| formula | system | theory | Wiberg index of the platinum–amine nitrogen bond | Pt–O(carboxyl) Wiberg bond index | bond order between platinum and coordinated OH⁻ from Wiberg analysis | platinum–water Wiberg bond order (WBO) |
|---|---|---|---|---|---|---|
| [Pt(C₂H₄NO₂)(OH)(H₂O)] (solvent: water) | square planar, singlet, ligand bound by 1 amine N and 1 carboxyl O; ligand, in any protonation state: glycinate | ωB97M-V/SMD//B3LYP-D4 with no outer waters | 0.50 | 0.34 | 0.50 | 0.29 |